{"formula": "C9H16O4", "sg": "P-1", "xc": "r²SCAN+rVV10", "rigidity modulus [GPa]": 6.5, "modulus of elasticity in tension [GPa]": 16.9, "Poisson's ratio (μ)": 0.31, "mass per unit volume [g/cc]": 1.38, "bulk modulus under hydrostatic loading [GPa]": 13.5, "Ranganathan–Ostoja-Starzewski anisotropy index": 2.3}
{"formula": "Ca4Ag2Zn", "sg": "R-3m", "xc": "r²SCAN", "rigidity modulus [GPa]": 11.8, "modulus of elasticity in tension [GPa]": 31.4, "Poisson's ratio (μ)": 0.33, "mass per unit volume [g/cc]": 3.73, "bulk modulus under hydrostatic loading [GPa]": 31.0, "Ranganathan–Ostoja-Starzewski anisotropy index": 0.34}
{"formula": "Sc4GeC2Bi", "sg": "P-6m2", "xc": "r²SCAN", "rigidity modulus [GPa]": 63.7, "modulus of elasticity in tension [GPa]": 158, "Poisson's ratio (μ)": 0.24, "mass per unit volume [g/cc]": 5.68, "bulk modulus under hydrostatic loading [GPa]": 102, "Ranganathan–Ostoja-Starzewski anisotropy index": 0.10}
{"formula": "Sc8Ag2Sn", "sg": "C2/m", "xc": "r²SCAN", "rigidity modulus [GPa]": 34.2, "modulus of elasticity in tension [GPa]": 87.8, "Poisson's ratio (μ)": 0.28, "mass per unit volume [g/cc]": 4.64, "bulk modulus under hydrostatic loading [GPa]": 67.5, "Ranganathan–Ostoja-Starzewski anisotropy index": 0.59}
{"formula": "MnO(PO4)", "sg": "C2/c", "xc": "r²SCAN+U", "rigidity modulus [GPa]": 55.7, "modulus of elasticity in tension [GPa]": 138, "Poisson's ratio (μ)": 0.24, "mass per unit volume [g/cc]": 3.58, "bulk modulus under hydrostatic loading [GPa]": 70.4, "Ranganathan–Ostoja-Starzewski anisotropy index": 3.3}
{"formula": "MnGe2O6", "sg": "C2/c", "xc": "r²SCAN+U", "rigidity modulus [GPa]": 62.8, "modulus of elasticity in tension [GPa]": 159, "Poisson's ratio (μ)": 0.27, "mass per unit volume [g/cc]": 4.58, "bulk modulus under hydrostatic loading [GPa]": 113, "Ranganathan–Ostoja-Starzewski anisotropy index": 0.29}
{"formula": "Y2Rh6BC", "sg": "Fm-3m", "xc": "r²SCAN", "rigidity modulus [GPa]": 83.1, "modulus of elasticity in tension [GPa]": 220, "Poisson's ratio (μ)": 0.32, "mass per unit volume [g/cc]": 9.41, "bulk modulus under hydrostatic loading [GPa]": 204, "Ranganathan–Ostoja-Starzewski anisotropy index": 0.29}
{"formula": "TbPtGa", "sg": "Pnma", "xc": "r²SCAN", "rigidity modulus [GPa]": 33.2, "modulus of elasticity in tension [GPa]": 91.4, "Poisson's ratio (μ)": 0.38, "mass per unit volume [g/cc]": 12, "bulk modulus under hydrostatic loading [GPa]": 121, "Ranganathan–Ostoja-Starzewski anisotropy index": 1.1}
{"formula": "Rb2PtSeS", "sg": "Imm2", "xc": "r²SCAN+rVV10", "rigidity modulus [GPa]": 19.2, "modulus of elasticity in tension [GPa]": 49.2, "Poisson's ratio (μ)": 0.28, "mass per unit volume [g/cc]": 5.82, "bulk modulus under hydrostatic loading [GPa]": 35.9, "Ranganathan–Ostoja-Starzewski anisotropy index": 1.6}
{"formula": "VSi", "sg": "P2_13", "xc": "r²SCAN", "rigidity modulus [GPa]": 85.5, "modulus of elasticity in tension [GPa]": 223, "Poisson's ratio (μ)": 0.30, "mass per unit volume [g/cc]": 5.02, "bulk modulus under hydrostatic loading [GPa]": 189, "Ranganathan–Ostoja-Starzewski anisotropy index": 0.05}
{"formula": "Zr3AlB4", "sg": "Pmmm", "xc": "r²SCAN", "rigidity modulus [GPa]": 153, "modulus of elasticity in tension [GPa]": 360, "Poisson's ratio (μ)": 0.18, "mass per unit volume [g/cc]": 5.77, "bulk modulus under hydrostatic loading [GPa]": 183, "Ranganathan–Ostoja-Starzewski anisotropy index": 0.54}
{"formula": "SrPd3Ga2", "sg": "P6/mmm", "xc": "r²SCAN", "rigidity modulus [GPa]": 53.0, "modulus of elasticity in tension [GPa]": 137, "Poisson's ratio (μ)": 0.29, "mass per unit volume [g/cc]": 8.20, "bulk modulus under hydrostatic loading [GPa]": 109, "Ranganathan–Ostoja-Starzewski anisotropy index": 0.07}